Compound  System  Method  Result
CH3C(CH2)NC(CH2)NC(CH2)CH3 adsorbed on Al/Cu-terminated η2-CuAl(001) (axes b < c < a)  -  rev-vdW-DF2  net QTAIM charge on the adsorbate -1.81 e; work function shift on adsorption at 1 adsorbate per 1.48 nm² -0.60 eV; highest unscaled harmonic adsorbate frequency ω_max 3171 cm⁻¹
COOH adsorbed on Ru(0001) with a precoverage of 2.0 CH2CHCHCH2 nm⁻²  lateral cell area: 1.02 nm²  rev-vdW-DF2  net QTAIM charge on the adsorbate -0.50 e; ΔWF on adsorption 0.23 eV; highest unscaled harmonic adsorbate frequency ω_max 3509 cm⁻¹